Formula	System	Functional	Remark	out-of-plane polarization Pz of the film's central structure, evaluated at zero field with cubic fluorite as the reference [μC/cm2]	D (mid-film) [μC/cm2]	Perpendicular strain ε⊥ at the centre of the film, measured from bulk with the same in-plane lattice [%]	Mean cation–anion relative polar displacement along the plane normal in the bulk [angstrom]
shorted FeCAP made of (111)-oriented Pca21 Hf0.5Zr0.5O2 and Ru(0001) electrodes	tFE = 6 cation layers, ordered cations, hcp-Ru strained to the FE lattice, abrupt monodomain model, P vs. cubic fluorite, 1/2 extra O per outermost cation at the FE/top electrode interface, Pup state	r2SCAN+rVV10	not checked against measurements	38.8	40.6	-0.1	0.17